Task: estimate the r²SCAN result for WNi6Ir (Fmmm).
Answer: states at Fermi level with spin-orbit coupling 0.90 per eV per atom and cohesive energy with spin-orbit coupling 5.17 eV/atom

Q: What does r²SCAN give for Nb$_{3}$SnB$_{2}$ (P6$_{3}$/mmc)?
A: The states at Fermi level with spin-orbit coupling is 0.31 per eV per atom.

Q: What does r²SCAN give for LaTl$_{2}$Sn (P4/mmm)?
A: The states at Fermi level with spin-orbit coupling is 0.70 per eV per atom.

Q: What does r²SCAN give for Y2ZrRhPt2Zn3 (Amm2)?
A: The states at Fermi level with spin-orbit coupling is 0.60 per eV per atom and the cohesive energy with spin-orbit coupling is 4.62 eV/atom.

Task: estimate the r²SCAN result for MnFeCoSb (F$\bar{4}$3m).
Answer: states at Fermi level with spin-orbit coupling 0.47 per eV per atom

Q: What does r²SCAN give for HfPt$_{2}$Ga$_{2}$ (Pmmn)?
A: The states at Fermi level with spin-orbit coupling is 0.41 per eV per atom.

Q: What does r²SCAN give for La$_{2}$IrSn$_{8}$ (P4/mmm)?
A: The states at Fermi level with spin-orbit coupling is 0.31 per eV per atom.

Task: estimate the r²SCAN result for TiTa$_{5}$Mo$_{4}$ (P4/mmm).
Answer: states at Fermi level with spin-orbit coupling 0.90 per eV per atom

Task: estimate the r²SCAN result for Hf$_{3}$Fe$_{2}$Zn (P4/mmm).
Answer: states at Fermi level with spin-orbit coupling 0.50 per eV per atom and cohesive energy with spin-orbit coupling 4.98 eV/atom

Task: estimate the r²SCAN result for HfCu$_{9}$In$_{2}$ (R$\bar{3}$m).
Answer: states at Fermi level with spin-orbit coupling 0.50 per eV per atom

Task: estimate the r²SCAN result for BaAg4Sn (F-43m).
Answer: states at Fermi level with spin-orbit coupling 0.03 per eV per atom

Q: What does r²SCAN give for Pt6ZnAl (P4/mmm)?
A: The states at Fermi level with spin-orbit coupling is 0.78 per eV per atom and the cohesive energy with spin-orbit coupling is 5.01 eV/atom.

Task: estimate the r²SCAN result for Ni2Te3 (R-3c).
Answer: states at Fermi level with spin-orbit coupling 0.57 per eV per atom

Q: What does r²SCAN give for In$_{2}$Sn (R$\bar{3}$m)?
A: The states at Fermi level with spin-orbit coupling is 0.39 per eV per atom.

Q: What does r²SCAN give for Ba$_{2}$SrCaAu (P4/mmm)?
A: The states at Fermi level with spin-orbit coupling is 0.74 per eV per atom.

Q: What does r²SCAN give for Sc3Ir4Zn (P4/mmm)?
A: The states at Fermi level with spin-orbit coupling is 0.25 per eV per atom and the cohesive energy with spin-orbit coupling is 5.77 eV/atom.

Q: What does r²SCAN give for CuInBi (F$\bar{4}$3m)?
A: The states at Fermi level with spin-orbit coupling is 0.44 per eV per atom.

Q: What does r²SCAN give for ScAuGe (P$\bar{6}$m2)?
A: The states at Fermi level with spin-orbit coupling is 0.16 per eV per atom.

Q: What does r²SCAN give for NiIr$_{3}$Si$_{2}$ (P$\bar{4}$m2)?
A: The states at Fermi level with spin-orbit coupling is 0.54 per eV per atom and the cohesive energy with spin-orbit coupling is 6.02 eV/atom.

Q: What does r²SCAN give for Ta$_{2}$WMo$_{6}$ (C2/m)?
A: The states at Fermi level with spin-orbit coupling is 0.45 per eV per atom.

Task: estimate the r²SCAN result for CaAgAu2Ga (I-4m2).
Answer: states at Fermi level with spin-orbit coupling 0.35 per eV per atom

Task: estimate the r2SCAN+rVV10 result for LaMgSb$_{3}$ (Pbcm).
Answer: states at Fermi level with spin-orbit coupling 0.32 per eV per atom

Task: estimate the r²SCAN result for Rh$_{2}$HfAl (I4/mmm).
Answer: states at Fermi level with spin-orbit coupling 0.28 per eV per atom and cohesive energy with spin-orbit coupling 6.13 eV/atom

Task: estimate the r²SCAN result for Ca$_{2}$Pt$_{3}$AgAl$_{4}$ (P$\bar{4}$m2).
Answer: states at Fermi level with spin-orbit coupling 0.52 per eV per atom